[HSE06] ordered Hg0.5Zn0.5S0.5Se0.5(11-20) slab [R3m], 4.0 Å film: electron affinity = 3.6 eV
[MS-B86bl] Bi2SbGaTe6 [Pm], atomically thin sheet, 1 layer: electron affinity = 4.7 eV
[r²SCAN] LaCoC2(010) slab [Cc], 10.8 Å film: electron affinity = 2.8 eV
[r2SCAN+D3(BJ)] CaMgP2Se6 [R3], atomically thin sheet, 2 layers: electron affinity = 4.0 eV
[r2SCAN+rVV10] CaAlSiH(11-20) slab [P3m1], 10.3 Å film: electron affinity = 3.8 eV
[r²SCAN] BaCuCoF6 [C2], (100) surface, 8.4 Å film: electron affinity = 5.7 eV
[HSE06] Ag2TeI4(100) slab [I4/m], 12.0 Å film: electron affinity = 4.8 eV
[r²SCAN] sellaite (MgF2), (101) surface, 12.8 Å film: electron affinity = 1.7 eV
[GGA-PBEsol] CaPS3, neutral vacant P site in a sheet, 40-atom cell (remark: doubtful): electron affinity = 4.0 eV
[HISS] Cs2CuMnCl6(100) slab [I4/mmm], 3.6 Å film: electron affinity = 4.8 eV
[r2SCAN+D3(BJ)] ordered Ge0.75Si0.25(010) slab [Pmm2], 13.0 Å film, hydrogen-capped: electron affinity = 3.6 eV
[OFR2] GeO, atomically thin sheet: electron affinity = 2.9 eV
[HSE06] ordered Ge0.25Si0.75(001) slab [Pmmn], 10.9 Å film, hydrogen-capped: electron affinity = 3.5 eV
[HSE06] TiSi2C3 [Imm2], (100) surface, 9.4 Å film: electron affinity = 3.5 eV
[r2SCAN+D3(BJ)] Sr2Sn(001) slab [Pnma], 15.0 Å film: electron affinity = 2.2 eV
[GGA-PBEsol] ordered Li3As0.5Sb0.5(11-20) slab [P-6m2], 6.7 Å film: electron affinity = 3.3 eV
[r²SCAN] ordered Mg0.25Zn0.75S(010) slab [Cm], 3.8 Å film: electron affinity = 2.9 eV
[GGA-PBEsol] CuBiS2(11-20) slab [R-3m], 10.4 Å film: electron affinity = 4.3 eV
[HSE06+D3] Hf2ZrS2Se4 [C2/m], atomically thin sheet, 2 layers: electron affinity = 5.0 eV
[WC] RbNaO [P4/nmm], (100) surface, 8.1 Å film: electron affinity = 1.2 eV
[HISS] HgZnS2 [Cm], (010) surface, 7.9 Å film: electron affinity = 4.0 eV
[GGA-PBEsol] LaNiSb(11-20) slab [P6_3/mmc], 4.4 Å film: electron affinity = 3.6 eV
[GGA-PBEsol] SrAl2Te4, slab model of the (100) surface, about 12 Å thick (on the ordered crystal's own axes): electron affinity = 3.7 eV
[GGA-PBEsol] Cs2TeCl4Br2(100) slab [I4/mmm], 7.5 Å film: electron affinity = 3.8 eV